Crystal, Symmetry, Functional, Remark, Result
rhombohedral ordered In0.5Ga0.5S, "R3m, no. 160", LDA, -, hole mass (harmonic mean over directions) 0.241 m_e
orthorhombic Al3 As2 Sb1, "Imm2, no. 44", rev-vdW-DF2, without LO-TO splitting, highest zone-center phonon frequency 345 cm-1